With r2SCAN+rVV10, we obtain for polar orthorhombic (Pca21) Hf0.5Zr0.5O2 with Y on 6.25% of the cation sites and Ta on 6.25% of the cation sites ((001) film at +2% biaxial strain, one quasi-random Hf14Zr14Y2Ta2O64 cell) a mean interatomic distance from O to its bonded neighbors of 2.145 Å.